HSE06-D3(BJ)//r2SCAN+rVV10 run on hydroxylated m-ZrO₂(1̄11) with 4.5 bridging OH/nm², reaction Hf(NO3)4 → Hf(NO3)3* + NO3*, in-plane cell area 1.33 nm² (remark: not checked against measurements) finished: reaction energy before product desorption, relative to the separated reactants, with the surface annealed = -3.64 eV
rev-vdW-DF2 run on SiH₃SiH₂SiH₂ adsorbed on C49 TiSi₂(021) with Si termination (a < c < b setting) finished: minimum Si(ads)-Si(surf) bond distance = 2.31 Å, shortest interfacial Si–Ti bond, adsorbate Si to surface Ti = 2.92 Å, shortest interfacial H–Ti bond, adsorbate H to surface Ti = 1.89 Å, length of the longest Si-H bond within the adsorbed species = 1.56 Å, longest intra-adsorbate Si-Si bond length = 2.36 Å
r2SCAN+rVV10 run on AlN in the flat-layer P6_3/mmc-type hexagonal structure (planarity imposed), with Mg on 4.17% and Sn on 4.17% of cation sites, σ = 0, single SQS configuration, Al₄₄Mg₂Sn₂N₄₈ finished: mean Al charge state from Bader partitioning, positive for electron loss = 2.53 e, mean Mg charge state from Bader partitioning, positive for electron loss = 1.71 e, mean Sn charge state from Bader partitioning, positive for electron loss = 2.20 e, mean N charge state from Bader partitioning, positive for electron loss = -2.48 e
rev-vdW-DF2 run on the reaction Ta(HBr)(NH2)Br* → Ta(NH2)Br* + HBr* on N-terminated ε-TaN(10-11) finished: TS Ta···Br distance (bond cleavage) = 3.39 Å, abs(ν_imag) at the TS, rigid slab = 18 cm^-1, net Bader charge of the adsorbate at the transition state = 0.46 e, zero-point energy correction to the forward activation energy = -0.02 eV
LAK on r2SCAN geometries run on amorphous InGaZnO₄, O atom (bonded to 1 Ga and 3 Zn; 3.92 Å from the defect) at interstitial H (charge -1; as H on metal; nearest metals Zn at 1.7 Å, Zn at 1.8 Å, Ga at 3.0 Å, Ga at 3.0 Å and Zn at 3.2 Å) (remark: such values missed their lab check; a learned potential made the glass; usually not the lowest form at this charge) finished: ¹⁷O QCC (C_Q) = 2.90 MHz
RPBE run on a single Mo adatom on Ru(0001) with Ti in a quarter of its top layer (remark: not checked against measurements; the added element's arrangement is assumed) finished: activation energy for adatom hopping along the easiest direction = 1.484 eV
HSE06 run on Au adatom on free-standing monolayer GeS (puckered) finished: most positive thermodynamically stable charge = 1 e, stable charge state, min. = -1 e
rev-vdW-DF2 run on the reaction cyclo[CCH2CH2CHCCH2CH2CH]* + O* → cyclo[CCH2CH2CHCCHCH2CH]* + OH* on Ir(111) (remark: this method missed its lab check) finished: activation barrier with respect to the separately adsorbed reactants = 1.19 eV
ωB97M-V/C-PCM//B3LYP-D4 run on aqueous-phase reaction GeH(GeH₃)(SiH₃)-GeH₃ + H2O (Ge–Ge cleavage, SiGe cluster model), in neat water with 3 additional explicit waters, direct route without adduct formation (remark: this method missed its lab check) finished: free energy of the pre-reaction complex with respect to the isolated reactants at 25 °C = 32.8 kJ mol⁻¹, Gibbs energy of the first transition state relative to the separated reactants (2 Ge-O bonds form and Ge-Ge breaks, 25 °C) = 195.8 kJ/mol, Gibbs free energy change from the separated reactants to the bond-cleaved intermediate bearing a new group on the central atom at 25 °C = 176.0 kJ mol⁻¹, Gibbs free energy of the product complex relative to the separated reactants at 25 °C = 57.3 kJ mol⁻¹
B2GP-PLYP-D3(BJ)//ωB97X-D3(BJ) run on gaseous ZnMePh, name: methyl(phenyl)zinc (remark: not checked against measurements) finished: IP_vert = 8.96 eV, first adiabatic ionization energy = 8.61 eV
TASK on r2SCAN geometries run on GaAs (space group F-43m) doped with C to 1.4×10²¹ cm⁻³ (6.25% substitution of Ga), periodic dopants in charge state q = 0, undoped lattice parameters from r2SCAN, w/o SOC (remark: not checked against measurements; its carriers are neither clearly free nor bound) finished: valence-band shift ΔEv relative to the undoped crystal, aligned at the host cores = -0.038 eV, VBM spectral weight = 94 %, fraction of the valence band edge state on carbon = 1.1 %, valence-band-edge spin splitting ΔEv (minority − majority) = 0.012 eV
r2SCAN+rVV10 on rev-vdW-DF2 geometries run on Si(111):H (1 H per topmost Si), ordered monolayer of the alkyne C12H5F17 (Si-H* + R-C≡CH → Si-CH=CHR*, R = 1H,1H,2H,2H-perfluorodecyl), 2.23 molecules/nm², 2 per cell (remark: this kind of calculation missed its lab check; such changes were mostly too negative) finished: coating-induced vacuum level shift without band bending = -0.24 eV
DD-PBE0 on r2SCAN geometries run on an extra Mo atom in amorphous La2O3, mean over cells' lowest sites (remark: not checked against measurements; a learned potential made the glass; this method may prefer other sites) finished: (+6/+5) transition level above the valence band = 2.34 eV, (+5/+4) transition level above the valence band = 2.86 eV, (+4/+3) transition level above the valence band = 3.17 eV
RPBE//r2SCAN+rVV10 run on GaAs(110), with one OH on each top Ga and one H on each top As, reaction O-H* + HfCl4 → O-HfCl3* + HCl (first ligand exchange), 1.35 nm² cell (remark: not checked against measurements) finished: E_ads of the unreacted molecule (negative = bound) = -0.20 eV, reaction energy from separated reactants to separated products = -0.02 eV, reaction energy from separated reactants to adsorbed products, before desorption = 0.27 eV, product desorption energy = -0.29 eV
LAK on r2SCAN geometries run on amorphous In-Ga-Zn oxide (In:Ga:Zn = 3:1:2), O atom (bonded to 1 In and 2 Zn; 2.72 Å from the defect) at interstitial H (charge -1; as H on metal; nearest metals Zn at 1.7 Å, In at 1.9 Å, Ga at 2.4 Å, Zn at 3.2 Å and In at 3.3 Å) (remark: such values missed their lab check; a learned potential made the glass; usually not the lowest form at this charge) finished: ¹⁷O QCC (C_Q) = 4.37 MHz
r2SCAN run on NiAl (CsCl prototype), Σ3 (112)[11̄0] symmetric tilt grain boundary, Co on Al site, areal solute density 1/0.80 nm⁻² (remark: not checked against measurements; may not be fully relaxed) finished: Rice-Wang change in work of separation per solute atom, solute at its most stable site on either fracture surface (negative if embrittling) = 0.25 eV, Δ(2γ_int), solute at its most stable site on either fracture surface = 0.05 J/m2, solute segregation energy to the free surface of NiAl, substitutional bulk reference, most favourable site on either fracture surface (negative favours segregation) = -0.04 eV